IGZO (InGaZnO₄) (space group P2/m), zinc on the gallium site, Ga and Zn ordered in rows, charge +1, spin 1, about Cs symmetry, nucleus: In with 6 O at 2.15 to 2.23 Å, 4.66 Å from the atom with the most spin by DFT-HSE06 → ¹¹⁵In nuclear quadrupole coupling constant 180 MHz, η_Q 0.45, site spin magnetisation (Voronoi-cell integration) -0.001 electrons, integrated s spin density inside the atomic PAW sphere -0.002 electrons, net p-electron spin within the atom's projector augmented-wave sphere -0.001 electrons, d contribution to the site's PAW-sphere spin magnetisation 0.001 electrons
bixbyite indium sesquioxide, complex of a fluorine interstitial and a fluorine interstitial, charge -1, spin 1/2, about C1 symmetry, nucleus: In with 6 O at 2.11 to 2.24 Å, 4.64 Å from the atom with the most spin by DFT-HSE06 (remark: the sign means little, as η is near 1) → ¹¹⁵In nuclear quadrupole coupling constant -103 MHz, η_Q 0.95